Pt2Si (Fmmm, #69), ε_biaxial = +1.2%, strain plane (110) / GGA-PBEsol / density of electronic states g(E) within roughly 0.4 eV on either side of the Fermi level: 0.268 states/eV per atom
Bi2SnMg (R3m, #160) / SevenNet-l3i5 (machine-learned potential) / formation energy from the elements: 0.02 eV/atom
(100) Cu2ThSi2 surface (P4/nmm, #129), 6.1 Å thick film / GGA-PBEsol / density of electronic states g(E) within roughly 0.2 eV on either side of the Fermi level: 0.679 states/eV per atom
In8AgNi3 (P422, #89) / r2SCAN meta-GGA / V/N: 19.4 Å³ per atom
BaAgBi (P63/mmc), Sr substituting for Ba, 1 in 8 / r2SCAN meta-GGA / substitutional energy: 0.28 eV
SnNi3PbS2 (R-3m, #166) / r2SCAN meta-GGA (remark: doubtful) / density of electronic states g(E) within roughly 0.4 eV on either side of the Fermi level: 0.456 states/eV per atom
TiCrN2 (P4/mmm, #123), Co on the Cr site, 1/8 substitution / GGA-PBEsol / density of electronic states g(E) within roughly 0.4 eV on either side of the Fermi level: 0.447 states/eV per atom / spin polarization around the Fermi energy: 3.13 % / total magnetization of the cell: 19.45 Bohr magnetons / maximum spin magnetic moment on a single atom: 2.434 Bohr magnetons
TiInO3 (R3c) / DFT-LDA (remark: doubtful: it includes the strain energy of another functional's geometry) / formation energy from the elements: -2.57 eV/atom